Calculated properties

compound & symmetry & case & functional & total magnetic moment per cell [μB] & largest atomic spin magnetic moment [μB] & max. abs. orbital moment on a single atom [μB] \\
\hline
ZrRhAs & F-43m & neutral Rh interstitial, 24-atom cell & PBEsol+SOC & 0.993 & 0.451 & 0.050 \\